Simulation summary

1. tetragonal PdS: r2SCAN ⟨ω$_{ph}$⟩ 234 cm^-1, Debye characteristic temperature from the first moment of the phonon spectrum 449 K, largest phonon band gap 91 cm^-1, ZPVE 43.5 meV per atom, c$_{v}$ at 298 K 0.318 J/g·K
2. L12 YPd3 [Pm-3m]: r2SCAN intraband plasma frequency Ω$_{p}$ 4.7 eV, v$_{F}$,rms 0.74 ×10⁶ m/s, logarithmic moment ω$_{ln}$ of the Eliashberg function 14 meV, Allen–Dynes root-mean-square phonon frequency ω$_{2}$ 16 meV, λ⟨ω²⟩ 28 meV², phonon energy ħω where cumulative λ(ω) reaches λ/2 14 meV
3. AlO$_{5}$Sr$_{2}$V [Ima2, No. 46], at 300 K: r2SCAN+U κ$_{L}$,a 3.4 W m⁻¹ K⁻¹, lattice thermal conductivity κ$_{l}$ in the b direction 4.9 W m⁻¹ K⁻¹, κ$_{ph}$ ∥ c 5.7 W m⁻¹ K⁻¹
4. Cu$_{2}$LaO$_{4}$ [I4$_{1}$/a, No. 88]: r2SCAN and HSE06 ε$_{s}$ 12.8
5. FeGeMgO$_{4}$ [Imma, No. 74], at 300 K: r2SCAN+U median mean free path Λ of thermal energy carriers 96 nm, v$_{median}$ of heat-carrying phonons 4.0 km/s, median phonon lifetime (heat-carrying modes) 19 ps
6. Cs3(B12H12)Cl [R-3m]: r2SCAN root-mean-square displacement of Cs along one axis at 0 K 0.052 Å, root-mean-square displacement of B along one axis at 0 K 0.065 Å, root-mean-square displacement of H along one axis at 0 K 0.137 Å, root-mean-square displacement of Cl along one axis at 0 K 0.074 Å
7. BGaO$_{4}$Sn [Pnma, No. 62], at 300 K: r2SCAN ω at 50% κ$_{ph}$ accumulation 53 cm^-1, ω at 90% κ$_{ph}$ accumulation 147 cm^-1
8. ordered Mg$_{0.25}$Zn$_{0.75}$S [I$\bar{4}$2m, No. 121], at 600 K: r2SCAN ω at 50% κ$_{ph}$ accumulation 47 cm^-1, ω at 90% κ$_{ph}$ accumulation 85 cm^-1